formula	space group	case	functional	remark	result
tetragonal Hf2N2O	I4/mmm, no. 139	(101) surface plane, 11.2 Å film	DFT (PBEsol)	-	electron affinity 2.69 eV
alpha-ZrSi	Pnma	neutral O interstitial, 32-atom cell	DFT (PBE)	-	density of states within about 0.4 eV of the Fermi level 0.338 states/eV per atom
Ga3AsN2	Cmc21	neutral Ga interstitial, 36-atom cell, from the pure elements	WC	doubtful: it includes the strain energy of another functional's geometry	formation energy 5.50 eV
rhombohedral CuHFCl	R3m, no. 160	Zn-for-Cu substitution, under -1% of biaxial strain in the (0001) plane (on the ordered crystal's own axes), 1 in 8	PBE+D3(BJ)	-	lattice constant a 3.815 Å; lattice constant c 16.52 Å; mean distance from the doped site to its 3 nearest neighbours 2.572 Å; change in volume per atom 1.194 %
BaHfAl4	R3m	under +1% of biaxial strain in the (111) plane	r2SCAN meta-GGA	-	density of states within about 0.4 eV of the Fermi level 0.557 states/eV per atom
Bi6Te6Se2S	-	2D sheet	DFT (PBEsol)	-	electron affinity 4.59 eV
monoclinic GeSiO4	C2, no. 5	(001) surface plane, 12.7 Å film	HSE06@PBE	-	theoretical band gap 5.05 eV
B20 AlPt	-	(001) surface plane, 9.8 Å film	r2SCAN+rVV10	-	work function 4.60 eV
orthorhombic tantalum oxide Ta2O5	Cmmm, no. 65	(010) surface plane, 6.6 Å film	DFT (PBE)	-	mean distance to the nearest neighbour 1.940 Å; distance between the film's outermost nuclei 4.551 Å; shortest distance between two atoms 1.893 Å
cubic nickel oxide NiO	Fm-3m, no. 225	-	DFT (PBE)	not the ground state; doubtful	density of states within about 0.4 eV of the Fermi level 0.583 states/eV per atom
monoclinic Sn-Au-Ag-In compound Sn2AuAg4In5	Cm, no. 8	-	r2SCAN meta-GGA	doubtful: the cell and its end members may not have kept one structure	energy of mixing from Au3Ag4In5 and Sn3Ag4In5 in the Cm structure 25.81 meV/atom
orthorhombic cobalt nickel germanide CoNiGe2	Pmn21, no. 31	(010) surface plane, 15.8 Å film	CHGNet 0.3.0 (machine-learned potential)	-	surface energy 1.30 J/m2